Cs2HfS3 (Cmcm), temp. 300 K by r2SCAN+rVV10 → cubic forces at classical thermal displacements percent of harmonic 20, four phonon percent of heat carrying phonons scattering 19, tunnelling percent of conductivity 15
V2O3F (Imma), temp. 300 K by r2SCAN+U → cubic forces at classical thermal displacements percent of harmonic 15, four phonon percent of heat carrying phonons scattering 5, tunnelling percent of conductivity 3
AuInCr4S8 (F-43m), temp. 600 K by r²SCAN → cubic forces at classical thermal displacements percent of harmonic 23, four phonon percent of heat carrying phonons scattering 21, tunnelling percent of conductivity 17
RhSbSe (P213), at 600 K by r²SCAN → cubic forces at classical thermal displacements percent of harmonic 19, four phonon percent of heat carrying phonons scattering 7, tunnelling percent of conductivity 2
Mn2GeSe4 (I-42m), at 600 K by r2SCAN+rVV10 → cubic forces at classical thermal displacements percent of harmonic 28, four phonon percent of heat carrying phonons scattering 27, tunnelling percent of conductivity 8
Pr4Si3S12 (R3c), temp. 300 K by r²SCAN → cubic forces at classical thermal displacements percent of harmonic 16, four phonon percent of heat carrying phonons scattering 22, tunnelling percent of conductivity 40
HfZr2Pt4Sb4 (I-42m), temp. 600 K by r²SCAN → cubic forces at classical thermal displacements percent of harmonic 20, four phonon percent of heat carrying phonons scattering 6, tunnelling percent of conductivity 4
Mg8B5N10I (Imma), temp. 300 K by r²SCAN → cubic forces at classical thermal displacements percent of harmonic 16, four phonon percent of heat carrying phonons scattering 9, tunnelling percent of conductivity 7